Simulation summary

the CoP(0 1 1) surface [Pnma, No. 62] was studied in DFT-r2SCAN, where its adsorption energy of whole NH3 in r2SCAN equals -0.59 eV.